Simulation summary

Calculations on an In atom (bonded to 5 O; 3.76 Å from the defect) at an O vacancy holding two H (charge +2; as one H on metal and a hydroxyl; the missing O was bonded to 4 In; nearest metals In at 2.0 Å, In at 2.1 Å, In at 2.4 Å, In at 2.6 Å and In at 3.5 Å) in a-InZnO (In:Zn = 1:1) with r²SCAN (remark: such values missed their lab check, which had only other elements; a learned potential made the glass) yield a quadrupole coupling C_Q of ¹¹⁵In of 181 MHz and a field-gradient asymmetry η of 0.40.
Calculations on an In atom (bonded to 6 O at 2.09 to 2.31 Å) in amorphous In-Ga-Zn oxide (In:Ga:Zn = 3:1:1) (defect-free, quenched sample 3) with LAK on r2SCAN geometries (remark: such values missed their lab check, which had only other elements; a learned potential made the glass) yield a quadrupole coupling C_Q of ¹¹⁵In of 82 MHz.
With LAK on r2SCAN geometries, we obtain for an In atom (bonded to 5 O; to 6 O without the defect; 2.46 Å from the defect) at an O vacancy (charge +2; the missing O was bonded to 2 In and 2 Ga; nearest metals In at 2.1 Å, Ga at 2.4 Å, Ga at 2.5 Å, In at 2.5 Å and Ga at 3.6 Å) in a-InGaO (In:Ga = 1:2) (remark: such values missed their lab check, which had only other elements; a learned potential made the glass; the sign means little, as η is near 1) a quadrupole coupling C_Q of ¹¹⁵In of 242 MHz.
Calculations on an In atom (bonded to 5 O; 3.24 Å from the defect) at interstitial H (charge +1; as a hydroxyl; nearest metals Ga at 2.5 Å, In at 2.7 Å, Zn at 3.0 Å, In at 3.2 Å and Ga at 3.6 Å) in melt-quenched amorphous InGaZnO4 (quench rate 270 K/ps) with r²SCAN (remark: such values missed their lab check, which had only other elements; a learned potential made the glass) yield a quadrupole coupling C_Q of ¹¹⁵In of 304 MHz and a field-gradient asymmetry η of 0.48.
With LAK on r2SCAN geometries, we obtain for an In atom (bonded to 5 O; 3.95 Å from the defect) at an O vacancy holding one H (charge +1; as H on metal; the missing O was bonded to 2 In and 1 Ga; nearest metals In at 2.0 Å, In at 2.2 Å, Ga at 2.9 Å, In at 3.3 Å and In at 3.9 Å) in amorphous phase of In-Ga-Zn-O with 4:1:1 cation stoichiometry (remark: such values missed their lab check, which had only other elements; a learned potential made the glass; includes a lasting rearrangement of the glass) a quadrupole coupling C_Q of ¹¹⁵In of -193 MHz.
With LAK on r2SCAN geometries, we obtain for an In atom (bonded to 6 O at 2.09 to 2.52 Å) in a-InZnO (In:Zn = 2:1) (quenched structure 1, no defects) (remark: such values missed their lab check, which had only other elements; a learned potential made the glass) a quadrupole coupling C_Q of ¹¹⁵In of 260 MHz.
With LAK on r2SCAN geometries, we obtain for an In atom (bonded to 6 O; 2.73 Å from the defect) at interstitial H (charge -1; as a hydroxyl; nearest metals Zn at 2.3 Å, Zn at 2.5 Å, Zn at 2.7 Å, In at 2.7 Å and In at 2.8 Å) in amorphous phase of In-Ga-Zn-O with 4:2:3 cation stoichiometry (remark: such values missed their lab check, which had only other elements; a learned potential made the glass; it may ionize in a larger cell; metals trap two of the electrons, and in HSE06 such forms are almost never as stable as charge +1) a quadrupole coupling C_Q of ¹¹⁵In of -161 MHz.
With r²SCAN, we obtain for an In atom (bonded to 5 O; 3.98 Å from the defect) at an O vacancy (charge +2; the missing O was bonded to 4 In; nearest metals In at 1.7 Å, In at 2.1 Å, In at 2.3 Å, In at 2.5 Å and Zn at 3.2 Å) in amorphous phase of In-Ga-Zn-O with 5:1:6 cation stoichiometry (remark: such values missed their lab check, which had only other elements; a learned potential made the glass; includes a lasting rearrangement of the glass) a quadrupole coupling C_Q of ¹¹⁵In of -228 MHz and a field-gradient asymmetry η of 0.80.
With LAK on r2SCAN geometries, we obtain for an In atom (bonded to 5 O; 3.42 Å from the defect) at an O vacancy holding one H (charge -1; as H on metal; the missing O was bonded to 4 Zn; nearest metals Zn at 1.8 Å, Zn at 1.9 Å, Zn at 2.1 Å, Zn at 2.7 Å and Zn at 3.1 Å) in a-InZnO (In:Zn = 1:5) (remark: such values missed their lab check, which had only other elements; a learned potential made the glass; it may ionize in a larger cell; metals trap two of the electrons, and in HSE06 such forms are almost never as stable as charge +1) a quadrupole coupling C_Q of ¹¹⁵In of 177 MHz.
Calculations on an In atom (bonded to 6 O; 3.95 Å from the defect) at an O vacancy holding one H (charge -1; as H on metal; the missing O was bonded to 3 In; nearest metals In at 1.4 Å, In at 1.9 Å, In at 2.3 Å, In at 3.1 Å and In at 3.8 Å) in amorphous-phase In2O3 with r²SCAN (remark: such values missed their lab check, which had only other elements; a learned potential made the glass; metals trap two of the electrons, and in HSE06 such forms are almost never as stable as charge +1) yield a quadrupole coupling C_Q of ¹¹⁵In of 22 MHz and a field-gradient asymmetry η of 0.41.
With r²SCAN, we obtain for an In atom (bonded to 5 O at 2.07 to 2.27 Å) in amorphous phase of In-Ga-Zn-O with 1:1:2 cation stoichiometry (quenched structure 5, no defects) (remark: such values missed their lab check, which had only other elements; a learned potential made the glass) a quadrupole coupling C_Q of ¹¹⁵In of -181 MHz and a field-gradient asymmetry η of 0.56.
Calculations on an In atom (bonded to 5 O; 2.44 Å from the defect) at interstitial H (charge +1; as a hydroxyl; nearest metals In at 2.4 Å, In at 2.5 Å, In at 2.6 Å, In at 2.8 Å and In at 3.3 Å) in a-InZnO (In:Zn = 5:1) with r²SCAN (remark: such values missed their lab check, which had only other elements; a learned potential made the glass) yield a quadrupole coupling C_Q of ¹¹⁵In of 170 MHz and a field-gradient asymmetry η of 0.89.
With r²SCAN, we obtain for an In atom (neighbours O at 2.09, 2.14, 2.14, 2.19 and 2.28 Å; nearest metal In at 3.03 Å; 3.03 Å from the defect) at interstitial H (charge +1; as a hydroxyl; nearest metals In at 2.6 Å, In at 2.7 Å, In at 2.7 Å, In at 3.0 Å and Ga at 3.0 Å) in a-InGaO (In:Ga = 1:1) (remark: such values missed their lab check, which had only other elements; a learned potential made the glass; includes a lasting rearrangement of the glass) a quadrupole coupling C_Q of ¹¹⁵In of 258 MHz and a field-gradient asymmetry η of 0.58.
With r²SCAN, we obtain for an In atom (bonded to 4 O; to 5 O without the defect; 2.40 Å from the defect) at an O vacancy holding one H (charge +1; as H on metal; the missing O was bonded to 1 In, 1 Ga and 1 Zn; nearest metals Ga at 1.6 Å, Zn at 2.0 Å, In at 2.4 Å, Zn at 3.5 Å and Zn at 3.7 Å) in amorphous phase of In-Ga-Zn-O with 2:1:2 cation stoichiometry (remark: such values missed their lab check, which had only other elements; a learned potential made the glass) a quadrupole coupling C_Q of ¹¹⁵In of 268 MHz and a field-gradient asymmetry η of 0.13.
With LAK on r2SCAN geometries, we obtain for an In atom (bonded to 6 O; 3.52 Å from the defect) at an O vacancy holding one H (charge -1; as H on metal; the missing O was bonded to 1 In, 2 Ga and 1 Zn; nearest metals Ga at 1.8 Å, In at 2.0 Å, In at 2.2 Å, Zn at 2.5 Å and In at 3.2 Å) in amorphous phase of In-Ga-Zn-O with 1:2:1 cation stoichiometry (remark: such values missed their lab check, which had only other elements; a learned potential made the glass; the structure isn't a minimum in HSE06; metals trap two of the electrons, and in HSE06 such forms are almost never as stable as charge +1) a quadrupole coupling C_Q of ¹¹⁵In of -408 MHz.
Calculations on an In atom (bonded to 6 O; 2.67 Å from the defect) at interstitial H (charge -1; as H on metal; nearest metals Zn at 1.8 Å, In at 1.9 Å, Zn at 2.5 Å, In at 2.7 Å and Ga at 3.3 Å) in amorphous phase of In-Ga-Zn-O with 3:1:2 cation stoichiometry with HSE06 on r2SCAN geometries (remark: such values missed their lab check, which had only other elements; a learned potential made the glass; usually not the lowest form at this charge; includes a lasting rearrangement of the glass) yield a quadrupole coupling C_Q of ¹¹⁵In of 315 MHz.
With HSE06 on r2SCAN geometries, we obtain for an In atom (bonded to 6 O at 2.13 to 2.65 Å) in amorphous phase of In-Ga-Zn-O with 2:1:1 cation stoichiometry (quenched structure 6, no defects) (remark: such values missed their lab check, which had only other elements; a learned potential made the glass) a quadrupole coupling C_Q of ¹¹⁵In of -133 MHz.
Calculations on an In atom (bonded to 6 O at 2.10 to 2.27 Å) in amorphous phase of In-Ga-Zn-O with 10:1:1 cation stoichiometry (quenched structure 4, no defects) with HSE06 on r2SCAN geometries (remark: such values missed their lab check, which had only other elements; a learned potential made the glass) yield a quadrupole coupling C_Q of ¹¹⁵In of 147 MHz.
With HSE06 on r2SCAN geometries, we obtain for an In atom (bonded to 5 O at 2.08 to 2.55 Å) in amorphous In-Ga oxide (In:Ga = 3:1) (defect-free, quenched sample 1) (remark: such values missed their lab check, which had only other elements; a learned potential made the glass) a quadrupole coupling C_Q of ¹¹⁵In of -304 MHz.
Calculations on an In atom (bonded to 4 O at 2.03 to 2.10 Å) in amorphous In-Zn oxide (In:Zn = 1:2) (defect-free, quenched sample 2) with HSE06 on r2SCAN geometries (remark: such values missed their lab check, which had only other elements; a learned potential made the glass) yield a quadrupole coupling C_Q of ¹¹⁵In of -212 MHz.
Calculations on an In atom (bonded to 5 O; 3.20 Å from the defect) at interstitial H (charge -1; as a hydroxyl; nearest metals Ga at 2.4 Å, In at 2.6 Å, In at 2.7 Å, In at 3.2 Å and In at 3.2 Å) in amorphous In-Ga-Zn oxide (In:Ga:Zn = 2:2:1) with HSE06 on r2SCAN geometries (remark: such values missed their lab check, which had only other elements; a learned potential made the glass; metals trap two of the electrons, and in HSE06 such forms are almost never as stable as charge +1; includes a lasting rearrangement of the glass) yield a quadrupole coupling C_Q of ¹¹⁵In of 314 MHz.
Calculations on an In atom (bonded to 5 O; 3.99 Å from the defect) (the higher in coupling of 2 such) at an O vacancy (charge +2; the missing O was bonded to 2 In, 1 Ga and 1 Zn; nearest metals Ga at 2.1 Å, In at 2.3 Å, Zn at 2.5 Å, In at 2.7 Å and Ga at 3.6 Å) in amorphous phase of In-Ga-Zn-O with 1:3:2 cation stoichiometry with LAK on r2SCAN geometries (remark: such values missed their lab check, which had only other elements; a learned potential made the glass; includes a lasting rearrangement of the glass) yield a quadrupole coupling C_Q of ¹¹⁵In of 344 MHz.